DFT results

BeHg₃S₂Se₂ (space group Fmm2, No. 42) was studied in SevenNet-0+D3(BJ) (machine-learned potential) (remark: without LO-TO splitting), where its top zone-centre optical mode equals 497 cm⁻¹.